PBEsol gives the (0 1 0) surface plane of orthorhombic GaAl2Sb3 in Imm2, orthorhombic (13.0 Å thick) a valence band maximum below the vacuum level of 4.72 eV.
vdW-DF2 gives rhombohedral Ti2AlGaO6 in R3, rhombohedral a D(E) averaged from about 0.4 eV below to about 0.4 eV above E_F of 0.527 states/eV per atom, a spin polarisation in the vicinity of the Fermi level of 97.05 % and a maximum site-projected spin moment of 0.881 μB.
PBEsol predicts that Mg-site Au (Au_Mg) in hexagonal MgY2C2 in P-6m2, hexagonal (site fraction 1/7) (remark: doubtful: the average over energy may be far from the value at the Fermi level itself, and can even change the other way) has a D(E) averaged from about 0.4 eV below to about 0.4 eV above E_F of 0.318 states/eV per atom.
PBE+D3(BJ) gives a 2D sheet of brucite MgH2O2 in P-3m1, trigonal (5-layer) (remark: doubtful) an electron affinity (EA) of 1.12 eV.
PBE predicts that the (11-20) surface plane of rhombohedral ScAlN2 in R3m, rhombohedral (8.2 Å thick) has a calculated minimum direct band gap of 1.829 eV.
HSE06+D3(BJ) gives the (11-20) surface plane of hexagonal BaAgAs in P6_3/mmc, hexagonal (4.6 Å thick) a calculated VBM–CBM gap of 1.33 eV.
r²SCAN predicts that rhombohedral Bi2ScTiO6 in R3, rhombohedral has a D(E) averaged from about 0.4 eV below to about 0.4 eV above E_F of 0.229 states/eV per atom.
revPBE+D3(BJ) predicts that the (1 1 1) surface plane of cubic SrBi3 in Pm-3m, cubic (5.8 Å thick) has a D(E) averaged from about 0.2 eV below to about 0.2 eV above E_F of 0.624 states/eV per atom.